Crystal	Symmetry	Case	Method	Result
TiPt2Al4 intermetallic	R-3m, rhombohedral	(11-20) face, 10.7 Å thick	HSE12s	DOS near EF (about ±0.2 eV) 0.263 states/eV per atom; degree of spin polarisation around EF -4.98 %; highest spin magnetic moment among all atomic sites 1.066 μ_B
Nb2Mn3Pt	P63/mmc	Pd substituting for Pt, 1 in 6	DFT-LDA	DOS near EF (about ±0.4 eV) 1.027 states/eV per atom